1. amorphous indium-gallium oxide (1:2 In:Ga), Ga atom (neighbours O at 1.79, 1.82 and 1.91 Å; nearest metal Ga at 2.91 Å; 1.79 Å from the defect) with the most spin in its sphere at an O vacancy (charge +1; the missing O was bonded to 3 Ga; nearest metals Ga at 1.6 Å, Ga at 1.8 Å, Ga at 2.1 Å, In at 3.1 Å and Ga at 3.6 Å): LAK on r²SCAN geometries (remark: not checked against measurements; a learned potential made the glass; it may ionize in a larger cell; the isotropic part lacks core polarization; this form is never the stable one in HSE06) isotropic ⁶⁹Ga hyperfine coupling 788 MHz, principal ⁶⁹Ga hyperfine value (smallest in size) 741 MHz, principal ⁶⁹Ga hyperfine value (middle in size) 743 MHz, principal ⁶⁹Ga hyperfine value (largest in size) 882 MHz
2. second intermediate in the aqueous oxidation of the Si-Ge bond of Si(OH)3-Ge(SiH3)3 (a cluster model of SiGe) by HO2⁻, 3 further explicit waters, etchant at 1 mol/L, multistep oxidation; at this point: with the bond broken and a new group on the center: ωB97M-V/SMD//B3LYP-D4 intrinsic atomic orbital charge on the central Si 1.95 e, intrinsic atomic orbital charge on the leaving Ge -0.59 e
3. homogeneous gas reaction in which AlF3 and Ga(CH3)3 swap ligands to yield Al(CH3)F2 and Ga(CH3)2F: ωB97X-D3(BJ) reaction entropy at 298 K and 1 bar 19.9 J/(mol K), zero-point contribution to the reaction enthalpy 0.2 kJ/mol
4. transgranular (lattice) diffusion of Zr in fcc Al: DFT (PBEsol) (remark: the same calculation in r2SCAN missed its lab check) migration barrier of the pair of substitutional Zr and a vacancy on Al sites 1.29 eV
5. zinc-blende silicon carbide, nearest-neighbor B_Si–B_C pair, 3C polytype, charge -1, C3v symmetry, local vibrational mode: the 2nd highest of 2, 2-fold degenerate, in a phonon gap: DFT (r2SCAN) (remark: its lab check passed, but had no case like this) harmonic wavenumber 718 cm-1, harmonic wavenumber (¹⁰B in place of ¹¹B at both of the defect's B) 723 cm-1
6. amorphous In-Ga oxide (In:Ga = 1:1), In atom (with a share of the trapped electrons; neighbours O at 2.09, 2.14 and 2.15 Å; nearest metal Ga at 2.60 Å; 1.66 Å from the defect) at an O vacancy with one H 2.1 Å away (charge -1; as H on metal; the missing O was bonded to 3 Ga; the metals nearest to the vacant site are Ga at 1.7 Å, In at 1.7 Å, Ga at 2.7 Å, Ga at 3.3 Å and Ga at 3.4 Å): DFT (r2SCAN) (remark: not checked against measurements; a learned potential made the glass; metals trap two of the electrons, and in HSE06 such forms are almost never as stable as charge +1; includes a lasting rearrangement of the glass; without the cell's charged background, about 0.2 eV higher per unit of positive charge; with the core hole its sign may differ) initial-state In 1s binding-energy shift (relative to its element's mean in the defect-free film) 0.62 eV, initial-state In 1s binding-energy shift (relative to the same atom without the defect) -0.12 eV
7. Be-doped BAs (F-43m, 5.7×10²⁰ cm⁻³, 1.56% of B sites substituted), neutral dopants arranged periodically, fixed undoped r2SCAN cell, without spin-orbit interaction: LAK on r²SCAN geometries (remark: not checked against measurements) number of free holes per dopant 1
8. zinc-blende gallium phosphide, nearest-neighbor H_i–Cd_Ga pair, charge -1, spin 1/2, about C3v symmetry, nucleus: Ga with 4 P at 2.34 to 2.36 Å, 4.89 Å from the atom with the most spin, mean of 3 alike: PBEsol on HSE06 geometries (remark: this charge is never the stable one) net spin on the atom (in its Voronoi cell) 0.006 electrons
9. amorphous In-Ga-Zn oxide (In:Ga:Zn = 2:1:3), Zn atom (bonded to 4 O; 3.27 Å from the defect) at an O vacancy (charge 0; the missing O was bonded to 3 In and 1 Zn; nearest metals In at 1.9 Å, Zn at 2.3 Å, In at 2.4 Å, In at 2.5 Å and Zn at 2.8 Å): HSE06 on r²SCAN geometries (remark: such values missed their lab check; a learned potential made the glass; it may ionize in a larger cell; the sign means little, as η is near 1) quadrupole coupling C_Q of ⁶⁷Zn 24.9 MHz
10. beta-gallium(III) oxide, nearest-neighbor N_O–Cl_O pair, charge +1, spin 1/2, on the O site with 3 Ga at a mean 1.91 Å and the O site with 3 Ga at a mean 1.87 Å, about C1 symmetry, nucleus: Ga with 4 O at 1.82 to 1.88 Å, 3.4 Å from the atom with the most spin: hybrid DFT (HSE06) (remark: the isotropic part lacks core polarization) isotropic ⁶⁹Ga hyperfine coupling a -6.92 MHz, axial ⁶⁹Ga hyperfine coupling b (A∥ = a + 2b) 0.39 MHz
11. M-phase (P21/c) Hf0.5Zr0.5O2 (-111) film with 6 layers of metal ions and vacuum on both sides, Hf and Zr in alternate planes, bare, doped with 1 Ta for Hf and 1 N for O per 44 Å² cell, dopants in the middle layers: LDA on r²SCAN+rVV10 geometries (remark: not checked against measurements) solution energy (taking up monoclinic TaON and giving off monoclinic HfO2) 0.530 eV per Ta, magnitude of the change on doping in the vacuum-level step 0.14 eV
12. CaMgSi2O6 in non-crystalline form, one Ar atom: PBE0-D3(BJ) on r²SCAN+rVV10 geometries (remark: not checked against measurements; a learned potential made the glass) solution energy at the lowest site (from the free gas, negative if bound, median over 5 cells) 0.67 eV
13. TS1 structure on the aqueous-phase pathway for Si–O scission of Si(OSiH3)(OH)2-OSiH3 (a molecular model of SiO2) by the HF2⁻ anion, 6 further explicit waters, etchant at 1 mol/L, associative path; at this point: Si-F forms: B3LYP-D4/C-PCM Si-O distance (bond to the leaving group) 1.645 Å, magnitude of the imaginary frequency 116 cm-1, Si-F distance (forming bond) 2.079 Å, angle between the forming bond and the bond to the leaving group 85 degrees
14. amorphous phase of InGaZnO4 (270 K/ps quench), In atom (neighbours O at 2.07, 2.13, 2.16, 2.21, 2.33 and 2.34 Å; nearest metal In at 3.03 Å; 5.02 Å from the defect) at an O vacancy holding one H (charge 0; as H on metal; the missing O was bonded to 1 In, 1 Ga and 2 Zn; nearest metals Ga at 1.8 Å, Zn at 1.9 Å, Zn at 2.2 Å, In at 2.4 Å and Zn at 3.4 Å): HSE06 on r²SCAN geometries (remark: a learned potential made the glass; it may ionize in a larger cell; this form is never the stable one in HSE06) net s spin on the atom (in its PAW sphere) 0.003 electrons, net p spin on the atom (in its PAW sphere) 0.000 electrons, net d spin on the atom (in its PAW sphere) 0.000 electrons
15. Ca-Ti co-doped wurtzite GaN with 8.33% Ca and 8.33% Ti on the cation sites, (0001) film, equibiaxial strain 0%, one SQS realization, cell contents Ga40Ca4Ti4N48: HSE06 on r²SCAN+rVV10 geometries (remark: this method missed its lab check) theoretical band gap (counting any defect levels) 2.98 eV
16. Al_Ga defect near the interface between amorphous Al2O3 and the amorphous InGaZnO4 beneath it, 0.4 Å into the amorphous InGaZnO4 from interface 1, at a site bonded to 4 O, Fermi level at the VBM of amorphous InGaZnO4, against fcc Al and α-Ga: DFT (r2SCAN) (remark: one site in one model; not checked against measurements) formation energy (charge 0) -2.68 eV